{"formula": "Rh(C2H4)2(acac)/O2 thermal ALD of Rh on Rh(111) with an additional CH3OH pulse at the end of each cycle", "case": "doses: 10 Pa for 2 s then 100 Pa for 10 s then 100 Pa for 10 s, with 5 s purges, acac: acetylacetonate", "xc": "a mean-field microkinetic model on rev-vdW-DF2 (worse than guessing on published processes)", "remark": "this model missed its lab check; depends on steps whose barriers are unknown; the model has no sink for the precursor's carbon, so any that stays limits growth; no sign that the precursor is stable; rests on which adsorbates are assumed to crowd each other; the precursor may go on decomposing, so the real window may end far lower; the film may be impure", "highest temperature of the ALD window (scanned from 50 to 400 °C) [°C]": 400}